Computed values

DFT-HSE06 gives tungsten dioxide (Pbcn, no. 60) (on the lattice of TiO2) a calculated electronic band gap of 0.00 eV. rev-vdW-DF2 predicts that Sn2S3Se (C2/m) (-1% biaxial strain in the (001) plane) has a reciprocal of the direction-averaged inverse hole effective mass of 0.599 m₀, a ΔE vs. the undeformed cell of 1.260 meV/atom and a mean biaxial stress (tension positive) of -0.783 GPa.